Calculated properties

With PBEsol+U+V, we obtain for Li2FeAlO4 (C2221, no. 20) (element: Fe) a mean U by linear response of 5.66 eV, a mean V to the ligands by linear response of 1.30 eV and a d share of the valence-band top by PBEsol+U+V of 12 %. With r2SCAN, we obtain for Mn2Co3Si (P-3m1, no. 164) a volume of 11 Å³/atom. Calculations on He_i in PtO (P42/mmc, no. 131) with r2SCAN yield a change of the cell's net moment with one He atom added of 0.00 μB. Calculations on Br_i in BaBi2O6 (P-31m, no. 162) with the study of a defect (r2SCAN, against HSE06's band edges) yield a defect's formation energy in mid-gap, under the growth that favours it of 1.20 eV and an interstitial's formation energy in mid-gap, from its element of 0.12 eV.